The (Oᵢ + Ge_{Si}) complex in low quartz (silicon dioxide) (charge +2, spin 1, about C1 symmetry, nucleus: O with 2 Si at 1.62 Å, 2.93 Å from the atom with the most spin) was studied in HSE06, where its ¹⁷O hyperfine coupling (A_xx + A_yy + A_zz)/3 equals -1.52 MHz, its anisotropic part b of the ¹⁷O hyperfine interaction (A∥ = a_iso + 2b) equals -0.82 MHz, its nuclear quadrupole coupling constant of ¹⁷O equals -5.31 MHz, its electric field gradient asymmetry parameter equals 0.33, its Voronoi spin population of the atom equals 0.006 electrons and its N_p↑ − N_p↓ in the atom's PAW sphere equals 0.005 electrons.